First-principles data

optB88-vdW predicts that a Sb substitutional on P (4-fold site) in Ca₂Pt₇GaP₃ in F222 (1 in 12) has a D(E) averaged from about 0.4 eV below to about 0.4 eV above EF of 0.348 states/eV per atom. DFT (LDA) gives graphite (C) in P63/mmc a spectral reflectance at 589 nm of 28.46 %, an index of refraction at 589 nm of 2.633, an optical extinction coefficient at a wavelength of 589 nm of 1.234 and an index of refraction at 193 nm of 0.895. Experiment gives it a refractive index of 2.5 (graphite, at 589 nm).